| crystal | space group | case | theory | remark | result |
|---|---|---|---|---|---|
| AgGeAsSe<sub>3</sub> | Cc | - | r2SCAN | - | elastic shear modulus 15 GPa; elastic modulus 38 GPa |
| Cr<sub>2</sub>SiO<sub>5</sub> | P-1 | - | r2SCAN | - | net magnetic moment μ 0.0 μB/atom |
| PbBi4Ta2O11Te | Ima2 | - | r2SCAN with the gap of HSE06, with independent particles | - | extinction coefficient κ of the film at a wavelength of 248 nm 1.43; film refractive index at 248 nm 2.77 |
| CuPd3O4 | Cmmm | temperature: 300 | HSE06 | - | 4-phonon scattering normalised by total scattering for heat-transporting modes at 300 K (phonon Boltzmann equation, HSE06 hybrid DFT) 7.0 %; mean free path above which phonons carry half of the heat at 300 K (Boltzmann transport, HSE06) 201.4 nm; HSE06 gain in phonon thermal conductivity at 300 K on removing isotope scattering 10.9 % |
| KSn<sub>2</sub>SbSe<sub>6</sub> | P-31m | - | r2SCAN | - | bulk elastic modulus 20 GPa |
| La<sub>2</sub>YO<sub>4</sub> | Fd-3m | - | r2SCAN | - | hyperbolic bandwidth 0.00 eV; C* value in CIELAB colour space 9; L* colour parameter 42; CIELAB a* 9; colour coordinate b* -1; smallest eigenvalue of the plasma frequency tensor 1.70 eV |
| YIr | Cmcm | - | r2SCAN, from the Fermi surface | - | average plasma frequency 2.04 eV |
| (0001)-oriented SrGe<sub>8</sub> surface | P-3m1 | - | r2SCAN | - | work function Φ 2.0 eV |
| CsAgCuNbTe<sub>4</sub> | Ama2 | - | r2SCAN | - | net magnetic moment μ 0.0 μB/atom |
| SrSn<sub>3</sub> | R-3m | - | r2SCAN | - | density 5.43 g/cm^3; ΔE vs. competing phases 33 meV/atom; N(E<sub>F</sub>) 0.09 per eV per atom |
| Co<sub>3</sub>RuBe<sub>4</sub> | Fmm2 | - | r2SCAN | - | volume per atom 9 Å³/atom |
| Ge<sub>4</sub>SbTe<sub>4</sub> | P3m1 | - | r2SCAN+rVV10 | - | bulk elastic modulus 36 GPa |
| U<sub>2</sub>V<sub>2</sub>C<sub>3</sub> | C2/m | - | r2SCAN | - | net magnetic moment μ 0.0 μB/atom |
| AgZn<sub>2</sub>GaSe<sub>4</sub> | I-42m | - | DD-RSH-CAM with spin-orbit coupling | - | theoretical E<sub>g</sub> 2.3 eV |
| Ga<sub>3</sub>Al<sub>2</sub>As<sub>5</sub> | C2 | - | HSEsol | without LO-TO splitting | ω<sub>max</sub>(Γ) 365 cm^-1 |
| Li<sub>5</sub>Si<sub>2</sub>B<sub>12</sub> | C2 | - | r2SCAN | - | net magnetic moment μ 0.0 μB/atom |